[HSE06 on r2SCAN geometries] amorphous InGaZnO4, In atom (bonded to 5 O; 3.03 Å from the defect) at an O vacancy holding one H (charge -1; as H on metal; the missing O was bonded to 2 In and 1 Ga; nearest metals Ga at 2.1 Å, Ga at 2.3 Å, In at 2.6 Å, In at 2.8 Å and In at 3.5 Å) (remark: such values missed their lab check, which had only other elements; a learned potential made the glass; it may ionize in a larger cell; metals trap two of the electrons, and in HSE06 such forms are almost never as stable as charge +1): C_Q(¹¹⁵In) = 107 MHz